Compound  System  Method  Remark  Result
WS₂ monolayer  one impact of a neutral 25 eV Ar atom, θ = 0°, impact point 0.1 Å from the topmost W, trajectory 1.77 Å and 1.80 Å from two uppermost S atoms, T = 0 K, depth measured downward from the host's top atom, negative above it  r2SCAN molecular dynamics  one trajectory, not a mean  slab kinetic energy at 152.9 fs 8.19 eV; slab kinetic energy at 693.7 fs 5.78 eV
F-dosed clean W(110), 14.2 F atoms/nm²  one impact of a neutral 25 eV Ar atom, incident along the normal, aimed at a point 0.1 Å from the middle of the widest gap between the top atoms, on a line that passes 1.92 Å from F 1.6 Å above the top and 1.74 Å from F 1.2 Å above the top, slab at 0 K, depths below the host's highest atom, negative above it  r2SCAN molecular dynamics  one trajectory, not a mean  slab kinetic energy at 40.9 fs 8.81 eV; slab kinetic energy at 51.5 fs 9.00 eV; slab kinetic energy at 61.9 fs 8.12 eV; slab kinetic energy at 71.9 fs 6.76 eV; slab kinetic energy at 81.7 fs 7.03 eV; slab kinetic energy at 91.6 fs 6.73 eV
H-terminated Si(111) with 5.2 H per nm² replaced by Br  one impact of a neutral 25 eV Ar atom, normal incidence, b(Br) = 0.73 Å and b(Si) = 0.72 Å, with Br 2.2 Å above the top and Si at it, Ts = 0 K, depth counted from the highest atom of the host, positive below  r2SCAN molecular dynamics  one trajectory, not a mean  slab kinetic energy at 139.9 fs 3.95 eV; slab kinetic energy at 474.3 fs 3.87 eV
aminated monoclinic HfO2(001), with 3.8 bridging NH2 and 3.8 bridging OH per nm², after adding 3.8 HF per nm²  one impact of a neutral 25 eV Ar atom, normal impact, in-plane distance from the aim point 0.12 Å for F (height 0.3 Å) and 1.94 Å for Hf (depth 0.8 Å), sample at 0 K, depths referenced to the topmost host atom, negative outward  r2SCAN molecular dynamics  the total energy wasn't well conserved; one trajectory, not a mean  slab kinetic energy at 1.2 fs 0.00 eV; slab kinetic energy at 7.1 fs 0.00 eV; slab kinetic energy at 13 fs 0.01 eV; slab kinetic energy at 19 fs 0.65 eV; slab kinetic energy at 22.7 fs 4.36 eV; slab kinetic energy at 29.2 fs 12.54 eV
WSe₂ monolayer  one impact of a neutral 35 eV Ar atom, 0° (normal) incidence, 0.51 Å from Se at the surface top and 1.48 Å from W 1.7 Å below the top, 0 K, depth below the topmost host atom, negative for positions above it  r2SCAN molecular dynamics  one trajectory, not a mean  slab kinetic energy at 671.8 fs 7.37 eV
GaN(0001) with 0.75 ML Cl (three per four top-layer Ga atoms)  one impact of a neutral 5 eV H atom, θ = 0°, aim point 0.1 Å from the topmost Ga atom, impact parameters 1.78 Å to Cl at 1.8 Å above the top and 1.85 Å to Cl at 1.8 Å above the top, T = 0 K, depth positive below the host's topmost atom and negative above  r2SCAN molecular dynamics  one trajectory, not a mean  slab kinetic energy at 0.3 fs 0.00 eV; slab kinetic energy at 2.3 fs 0.00 eV; slab kinetic energy at 4.4 fs 0.00 eV; slab kinetic energy at 6.5 fs 0.00 eV; slab kinetic energy at 8.7 fs 0.01 eV; slab kinetic energy at 11.4 fs 0.11 eV
CH₃-functionalized amorphous SiO₂ (4.1 Si-CH₃ per nm²)  one impact of a neutral 15 eV Ar atom, 0° incidence, aimed 0.1 Å from the midpoint of the widest opening between the uppermost atoms, line of flight 1.83 Å from an O atom lying 1.7 Å beneath the top and 1.53 Å from another O atom lying 2.5 Å beneath the top, T_slab = 0 K, depths below the topmost host atom (negative above)  r2SCAN molecular dynamics  the total energy wasn't well conserved; one trajectory, not a mean; a learned potential made the glass  slab kinetic energy at 1.3 fs 0.00 eV; slab kinetic energy at 8.8 fs 0.00 eV; slab kinetic energy at 16.3 fs 0.01 eV; slab kinetic energy at 23.8 fs 0.05 eV; slab kinetic energy at 32.8 fs 0.31 eV; slab kinetic energy at 41.8 fs 1.19 eV
bare TiN(100) slab  one impact of a neutral 15 eV Ar atom, 0° (normal) incidence, 1.08 Å from N at the surface top and 1.12 Å from Ti 0.2 Å below the top, 0 K, depth below the topmost host atom, negative for positions above it  r2SCAN molecular dynamics  one trajectory, not a mean  slab kinetic energy at 61.5 fs 3.71 eV; slab kinetic energy at 81.2 fs 3.68 eV; slab kinetic energy at 98 fs 5.36 eV; slab kinetic energy at 112 fs 5.91 eV; slab kinetic energy at 126.1 fs 5.73 eV; slab kinetic energy at 140.1 fs 5.52 eV
Mo(110)(2×1)-O at half-monolayer coverage, threefold-hollow sites  one impact of a neutral 50 eV Ar atom, incident along the normal, on a line that passes 0.97 Å from Mo 0.1 Å below the top and 1.70 Å from Mo at the top, slab at 0 K, depths below the host's highest atom, negative above it  r2SCAN molecular dynamics  one trajectory, not a mean  slab kinetic energy at 151.9 fs 11.09 eV; slab kinetic energy at 688.1 fs 6.73 eV
(100)-oriented Si₀.₅Ge₀.₅ (2×1 surface reconstruction, termination of 1 Cl/dimer atom)  one impact of a neutral 15 eV Ar atom, normal incidence, b(Cl) = 0.53 Å and b(Ge) = 1.22 Å, with Cl 2.0 Å above the top and Ge at it, Ts = 0 K, depth counted from the highest atom of the host, positive below  r2SCAN molecular dynamics  one trajectory, not a mean  slab kinetic energy at 1.3 fs 0.00 eV; slab kinetic energy at 8.9 fs 0.00 eV; slab kinetic energy at 16.6 fs 0.02 eV; slab kinetic energy at 25 fs 0.70 eV; slab kinetic energy at 29.2 fs 2.34 eV; slab kinetic energy at 41.7 fs 5.01 eV
reconstructed bare β-Si₃N₄(0001)  one impact of a neutral 25 eV He atom, normal impact, in-plane distance from the aim point 1.78 Å for N (depth 0.8 Å) and 0.46 Å for Si (depth 1.9 Å), sample at 0 K, depths referenced to the topmost host atom, negative outward  r2SCAN molecular dynamics  the pseudopotentials make the closest collision's repulsion too low; one trajectory, not a mean  slab kinetic energy at 11.3 fs 3.94 eV; slab kinetic energy at 13.9 fs 4.11 eV; slab kinetic energy at 21 fs 3.16 eV; slab kinetic energy at 28.6 fs 3.69 eV; slab kinetic energy at 35.6 fs 2.99 eV; slab kinetic energy at 42.5 fs 3.35 eV
uncovered amorphous Al₂O₃ surface  one impact of a neutral 25 eV H atom, perpendicular incidence, aimed at a spot 0.1 Å from the uppermost Al, trajectory missing an Al 0.5 Å below the top by 0.10 Å and an O at the top by 1.69 Å, substrate temperature 0 K, depths below the highest host atom, negative above it  r2SCAN molecular dynamics  one trajectory, not a mean; a learned potential made the glass  slab kinetic energy at 5.7 fs 2.99 eV; slab kinetic energy at 6.7 fs 2.99 eV; slab kinetic energy at 7.6 fs 2.92 eV; slab kinetic energy at 8.6 fs 2.85 eV; slab kinetic energy at 48.8 fs 1.12 eV
bare MgO(100) slab  one impact of a neutral 25 eV Ar atom, 0° incidence (along the surface normal), flight line 0.62 Å from O and 1.48 Å from Mg in the top plane, slab temperature 0 K, depth = distance below the highest host atom, negative if above  r2SCAN molecular dynamics  the total energy wasn't well conserved; one trajectory, not a mean  slab kinetic energy at 1.2 fs 0.00 eV; slab kinetic energy at 7.1 fs 0.00 eV; slab kinetic energy at 13 fs 0.01 eV; slab kinetic energy at 19.1 fs 0.20 eV; slab kinetic energy at 26.1 fs 4.13 eV; slab kinetic energy at 42.1 fs 9.35 eV